Crystal  Symmetry  Case  Functional  Remark  net spin magnetisation per cell [Bohr magnetons]  Highest spin magnetic moment among all atomic sites [Bohr magnetons]
1T-hafnium disulfide  P-3m1  antimony substitutional on hafnium, +3% biaxial strain in the (0001) plane, 1/9 doping  r2SCAN+rVV10  doubtful  0.521  0.072
NaBiSSe  R3m  Zn substituting for Na, 1 in 7  revPBE  doubtful: the moment doesn't fit the electron count, so bands are partly filled on this k-mesh  0.761  0.166
chromium(III) oxychloride (CrOCl)  -  selenium substitutional on chlorine in a sheet, 12.5% Se substitution  LDA  -  23  2.666
Sb4Se3Te3  -  arsenic substitutional on selenium (6-fold site) in a sheet, 1/6 substitution  r²SCAN  doubtful  0.332  0.028
ReO3-type aluminum fluoride  -  neutral aluminum vacancy, 32-site supercell  LDA  -  3  0.314
NaMnAs  P4/nmm  magnesium substitutional on manganese, 1/8 substitution  PBE  -  5  3.571
SnSiO4  P21  nitrogen substitutional on oxygen (site 1 of 4), 1/16 substitution  BLYP  -  1  0.781
Hf3ZrO8  P-4m2  tantalum substitutional on zirconium, 1/4 substitution  PBE  -  0.998  0.651
MgCdHg3S5  Imm2  silver substitutional on mercury (site 3 of 3), 16.7% Ag substitution  PBEsol  doubtful  0.405  0.072
tetragonal zirconia  -  niobium substitutional on zirconium, doped with 25% niobium and biaxially strained by -0.5% in the (001) plane  TASK  -  1  0.800
rorisite (CaFCl)  -  cesium substitutional on calcium, 1/8 substitution  r²SCAN  -  0.999  0.234
4H-ZnS  P63mc  In substituting for Zn (site 1 of 2), 1 in 16  PBEsol+D3  doubtful: the moment doesn't fit the electron count, so bands are partly filled on this k-mesh  0.667  0.211